crystal	symmetry	experiment	method	remark	result
film of cubic TiN(100) on cubic HfO2(110), fit 2	-	TiN on HfO2 (monoclinic): Schottky barrier for electrons 2 eV (film, XPS and XAS), Schottky barrier for holes 3.7 eV (film, insulator valence band maximum below TiN Fermi level, synchrotron valence band photoemission)	r2SCAN+rVV10 with HSE06 band edges	this method failed a lab check: a barrier's change between two metals on one substrate	electron barrier 1.31 eV; hole barrier 4.12 eV
orthorhombic Al4CO4(110) with a tetragonal Zr2Ni(110) overlayer	-	-	r2SCAN+rVV10	this method failed a lab check: work of separation	work of separation 2.46 J/m²
MgCl2/WTeS vdW heterojunction	-	-	r2SCAN+rVV10	-	binding energy 12.1 meV/Å²; spacing 3.36 Å; interface dipole -0.0999 eV
rhombohedral B6As(0001) with a cubic Ag(111) overlayer	-	-	r2SCAN+rVV10	-	shortest distance across 2.18 Å; interface dipole -0.730 eV
cubic LiCl(100) with a hexagonal MoTe2(0001) overlayer	-	-	r2SCAN+rVV10	-	work of separation 0.231 J/m²; shortest distance across 3.60 Å; interface dipole -0.0482 eV
Ir/InAs(001) stack	-	-	r2SCAN with HSE06 band edges	this method failed a lab check: a barrier's change between two contacts on one III–V crystal; this method failed a lab check: a barrier's change between two nitrides or other such compounds on Si or Ge	electron barrier -0.143 eV; hole barrier 0.393 eV
film of orthorhombic NiB(110) on orthorhombic AlInN2(100) [wurtzite (11-20)], fit 2	-	-	r2SCAN+rVV10 with HSE06 band edges	this method failed a lab check: a barrier's change between two metals on one substrate	electron barrier 0.807 eV; hole barrier 1.71 eV
ZrNI/SbI3 vdW heterojunction	-	-	r2SCAN+rVV10 with HSE06 band edges	this method failed a lab check: barrier for holes	hole barrier from the lower sheet into the upper -1.07 eV
cubic GaN(110) with a cubic SiC2N4(110) overlayer	-	-	r2SCAN+rVV10	-	work of separation 0.577 J/m²; shortest distance across 1.37 Å; interface dipole -0.902 eV
cubic Au(111) with a cubic PtAl(100) overlayer, fit 4	-	-	r2SCAN+rVV10	-	work of separation 2.51 J/m²; shortest distance across 2.56 Å; contact potential -0.529 eV
P63/mmc ScAl3C3(0001) on P63mc GaN(0001)A, fit 2	-	-	r2SCAN+rVV10	-	work of separation 3.57 J/m²; shortest distance across 2.01 Å; interface dipole -0.664 eV
orthorhombic TiSi(110) with a monoclinic NbSb2(20-1) overlayer	-	-	r2SCAN+rVV10	-	work of separation 1.69 J/m²; shortest distance across 2.60 Å; contact potential 0.687 eV
La3GaSe2	Immm, no. 71	-	r2SCAN+rVV10	-	density 6.11 g/cm³; energy above competing phases 33 meV/atom; cohesive energy 5.26 eV/atom; states at Fermi level 0.31 per eV per atom
film of Rh(001) on NaTaO3(001)	-	-	r2SCAN+rVV10	-	spacing 1.90 Å
R-3m CuCrO2(1-102) on I4/mmm BaO2(001)	-	-	r2SCAN+rVV10	-	work of separation 0.704 J/m²; shortest distance across 1.97 Å; interface dipole 1.03 eV
AgMg(110) on SrF2(111) (fluorite structure)	-	-	r2SCAN+rVV10	this method failed a lab check: a work of adhesion's change between two substrates	work of separation 0.490 J/m²; work of adhesion (at most twice the metal's surface energy) 0.493 J/m²; contact angle 123 degrees